First-principles data

Crystal, Symmetry, Case, Theory, Remark, Result
OsO2F4, P61, "(0001) plane strained biaxially by +1.5%, remaining dimensions unchanged", r²SCAN+D3(BJ), without LO-TO splitting, highest Γ-point phonon frequency 1020 cm-1
Pd4Au5, C2/m, -, EAM (force field), -, polycrystalline shear modulus in the Voigt-Reuss-Hill approximation 35.35 GPa; Young's modulus E in the Hill approximation 99.36 GPa; VRH Poisson's ratio 0.405; polycrystalline longitudinal elastic wave velocity vl 3.689 km s⁻¹; transverse acoustic velocity vT in polycrystalline form 1.472 km s⁻¹; Debye temperature (elastic) 197.2 K
Pt2Pd3Si4, P3m1, under 5 GPa, HISS, -, computed Eg 0.00 eV
UAgSi, P63/mmc, -, PBEsol+SOC, -, net spin moment 0.64 μ_B/atom
Ti3TaTl2C2, P3m1, -, DFT-PBEsol, -, elastic stiffness coefficient c33 249.4 GPa; elastic stiffness coefficient c44 89.16 GPa; VRH Poisson's ratio 0.240; polycrystalline longitudinal elastic wave velocity vl 5.056 km s⁻¹; transverse acoustic velocity vT in polycrystalline form 2.957 km s⁻¹; Debye temperature (elastic) 395.5 K
Ta2W4C3N3, P3m1, -, DFT-PBEsol, -, elastic stiffness coefficient c33 855.9 GPa; elastic stiffness coefficient c44 220.5 GPa; VRH Poisson's ratio 0.240; polycrystalline longitudinal elastic wave velocity vl 6.705 km s⁻¹; transverse acoustic velocity vT in polycrystalline form 3.921 km s⁻¹; Debye temperature (elastic) 592.4 K
AlInSe3, R3m, -, vdW-DF, -, average volume per atom 27.9 Å³/atom
Mn2Au5, C2/m, spins ferromagnetic, SCAN+rVV10, -, density of states within about 0.4 eV of the Fermi energy 0.290 states/eV per atom; spin polarization P close to the Fermi level -5.67 %; maximum atom-resolved spin moment 4.166 μ_B
CaCoNiSi2, I-4m2, -, hybrid DFT (HSE06), doubtful: it includes the strain energy of another functional's geometry, ΔHf -0.47 eV atom⁻¹
CoIn4Cu5, P3m1, -, PET-OMat-S (machine-learned potential), without LO-TO splitting, highest Γ-point phonon frequency 243 cm-1
Pt2PdFe3, P3m1, -, hybrid DFT (HSE06), -, ΔHf -0.26 eV atom⁻¹
Rh3IrAl4, P4/mmm, under 10 GPa, LAK, -, computed Eg 0.00 eV